Simulation summary

When Ag2In in Cmcm (+1.5% biaxial strain in the (001) plane) is calculated with v2-sregTM, the average DOS within approximately ±0.2 eV of the Fermi level is 0.272 states/eV per atom. When SrZn₃Si in I4mm, tetragonal is calculated with PBEsol+D3(BJ) (remark: doubtful), the average DOS within approximately ±0.2 eV of the Fermi level is 0.298 states/eV per atom. When WCu4Al in Cmmm is calculated with rev-vdW-DF2, the average DOS within approximately ±0.2 eV of the Fermi level is 0.508 states/eV per atom. We ran revTPSS on Al₂PAs in R3̄m, rhombohedral (+2.4% biaxial strain parallel to (0001), zero out-of-plane strain) and found that its average DOS within approximately ±0.2 eV of the Fermi level is 0.339 states/eV per atom, its strain energy per atom is 12.81 meV per atom and its mean biaxial stress (tension positive) is 4.818 GPa. We ran SOGGA11 on Cu₄As in I4/m, tetragonal (+1.2% [110] uniaxial strain) and found that its average DOS within approximately ±0.2 eV of the Fermi level is 0.332 states/eV per atom, its strain energy per atom is 0.420 meV per atom and its longitudinal stress in uniaxial tension (+) or compression (−) is 0.843 GPa. We ran r²SCAN on Co₄Rh in I4/m, tetragonal (biaxially strained by +1% in the (001) plane) and found that its average DOS within approximately ±0.2 eV of the Fermi level is 0.774 states/eV per atom, its DOS spin polarization near EF is -63.17 %, its maximum local spin moment is 2.021 Bohr magnetons and its strain energy per atom is 1.230 meV per atom. When Heusler NbNi₂Ga is calculated with r2SCAN+rVV10, the average DOS within approximately ±0.2 eV of the Fermi level is 0.564 states/eV per atom and the average electron speed at the Fermi level is 3.513 10⁵ m/s. We ran vdW-DF-cx on VTi₂SiC₄ in P3m1, trigonal (-1.5% uniaxial deformation along [112̄0], cell otherwise fixed) and found that its average DOS within approximately ±0.2 eV of the Fermi level is 0.344 states/eV per atom.